## CaLaPdCu (F-43m), Sr(La), on 1 of 8 sublattice sites
DFT-r2SCAN results
remark: doubtful
substitution energy E_sub: 0.50 eV

## Mg2CuGaSe4 (I-42m), Cl(Se), on 1 of 20 sublattice sites
r2SCAN+D4 results
remark: doubtful: it includes the strain energy of another functional's geometry
substitution energy E_sub: 0.42 eV

## C11b Cr2Al, Re(Cr), on 1 of 18 sublattice sites
vdW-DF-cx results
remark: doubtful: it includes the strain energy of another functional's geometry
substitution energy E_sub: -0.22 eV

## alpha-NaVO3 (C2/c), F substituting for O (2-fold site), 1 in 24
DFT-HSE06 results
substitution energy E_sub: 0.17 eV

## Pd2ZnIn (P4/mmm), Mg(In), on 1 of 8 sublattice sites
DFT-PBEsol results
substitution energy E_sub: -0.71 eV

## Ti3Al (P63/mmc), Au substituting for Ti, 1 in 18
DFT-PBEsol results
substitution energy E_sub: -0.21 eV

## In3Al2AsSb4 (C2), Bi(Sb) (site 3 of 4), on 1 of 12 sublattice sites
DFT (LDA) results
remark: doubtful: it includes the strain energy of another functional's geometry
substitution energy E_sub: 0.40 eV

## Ta3AlB8 (P6/mmm), Ti substituting for Ta (site 1 of 2), 1 in 12
DFT-HSE06 results
remark: doubtful: it includes the strain energy of another functional's geometry
substitution energy E_sub: -1.63 eV

## HfTiGe (P31m), Mo substituting for Hf, 1 in 9
DFT-HSE06 results
remark: doubtful: it includes the strain energy of another functional's geometry
substitution energy E_sub: 1.20 eV

## Co3Si (P6_3/mmc), Re(Co), on 1 of 18 sublattice sites
DFT-PBEsol results
substitution energy E_sub: 0.70 eV

## Cd5HgSeTe5 (P3m1), Sb(Hg), on 1 of 4 sublattice sites
DFT-PBEsol results
remark: doubtful
substitution energy E_sub: 1.52 eV

## ZrTa3Nb4 (P4/mmm), Ti(Zr), on 1 of 4 sublattice sites
DFT-r2SCAN results
substitution energy E_sub: -0.22 eV

## Cu2TlInS4 (I-4), Si(Tl), on 1 of 4 sublattice sites
DFT-r2SCAN results
substitution energy E_sub: -0.04 eV

## wolframite-type ScTaO4 (P2/c), H(O) (next to 2 Sc and 1 Ta), on 1 of 16 sublattice sites
DFT-PBEsol results
substitution energy E_sub: 5.75 eV

## Si2GeSn (Pmm2), Sb substituting for Sn (next to 2 Ge and 2 Sn), 1 in 8
optPBE-vdW results
remark: doubtful: it includes the strain energy of another functional's geometry
substitution energy E_sub: 0.47 eV

## Nb5Ir7 (Pmm2), Cu substituting for Ir (site 5 of 5), 1 in 14
DFT-r2SCAN results
substitution energy E_sub: 1.00 eV

## InGa6As6Sb (Cm), Si(Ga) (site 5 of 6), on 1 of 18 sublattice sites
DFT-HSE06 results
remark: doubtful: it includes the strain energy of another functional's geometry
substitution energy E_sub: 1.71 eV

## W4Ni3 (P1), Nb(W) (site 2 of 4), on 1 of 16 sublattice sites
DFT-r2SCAN results
substitution energy E_sub: -0.28 eV

## TiNiSnS3, Bi(Sn) in a sheet, on 1 of 6 sublattice sites
DFT-PBEsol results
substitution energy E_sub: 0.56 eV

## Cs2AgVS4 (Fddd), Sn(V), on 1 of 4 sublattice sites
DFT-r2SCAN results
remark: doubtful: it includes the strain energy of another functional's geometry
substitution energy E_sub: 3.25 eV

## NbAu2 (P6/mmm), Ge(Nb), on 1 of 9 sublattice sites
MACE-MPA-0 (machine-learned potential) results
substitution energy E_sub: 0.99 eV

## Ti3TaMo8 (Immm), Fe(Mo) (next to 4 Mo, 1 Ta and 3 Ti), on 1 of 24 sublattice sites
PET-OMat-S (machine-learned potential) results
substitution energy E_sub: 0.29 eV

## ScTiCu4GaAl (P4/mmm), Ge(Al), on 1 of 4 sublattice sites
DFT-PBEsol results
substitution energy E_sub: 0.51 eV

## HfSe3 (P21/m), Ce substituting for Hf, 1 in 8
MACE-MPA-0+D3(BJ) (machine-learned potential) results
substitution energy E_sub: -0.45 eV